Calculated properties

When perovskite SrTiO3 ((111) film at +1% biaxial strain, space group Cc, pseudocubic axes a ≤ b ≤ c, single domain at 0 K and fixed strain) is calculated with r²SCAN+rVV10 with its own Born charges and ε∞ (remark: this method missed its lab check; a very soft mode makes the permittivity uncertain normal to the film; functionals disagree over twofold along one direction; functionals disagree on how polar it is; the cell is polar, so this may be a frozen ferroelectric's response; omits the quantum motion that keeps real SrTiO3 non-polar), the static permittivity along b is 318.